First-principles data

freestanding ZrO2 membrane with (100) faces and 6 cation layers, derived from the polar oIII polymorph (Pca2_1), polar axis c, with 4 H2O taken up on each face per 26 Å² cell; HSE06 on r²SCAN+rVV10 geometries (remark: this method missed its lab check; some molecules are loosely bound and turn easily; sensitive to the arrangement of H; the k-mesh can miss a band edge); ionisation energy (from the bulk band edge, face with the higher vacuum level) 8.05 eV; ionisation energy (from the bulk band edge, face with the lower vacuum level) 6.48 eV
isolated slab with 6 metal-atom layers built from bulk antipolar Pbca HfO2 in the (001) orientation, indexed on a 10.0 × 5.2 × 5.0 Å cell, with 2 × (O replaced by NH) on each face per 52 Å² cell; one-shot HSE06 on r²SCAN+rVV10 orbitals and geometries (remark: not checked against measurements; sensitive to the arrangement of H; the k-mesh can miss a band edge); ionisation energy (mean of both faces) 6.70 eV; electron affinity (mean of both faces) 1.71 eV; theoretical band gap (counting any surface states) 4.98 eV
unsupported 5-cation-layer Hf0.5Zr0.5O2 (101) slab cleaved from the tetragonal P42/nmc phase, indexed on a 3.6 × 3.6 × 5.2 Å cell, Hf and Zr in alternate planes, with 1 HCl taken up on each face per 45 Å² cell; one-shot HSE06 on r²SCAN+rVV10 orbitals and geometries (remark: this method missed its lab check; sensitive to the arrangement of H; the k-mesh can miss a band edge); ionisation energy (from the bulk band edge, mean of both faces) 8.84 eV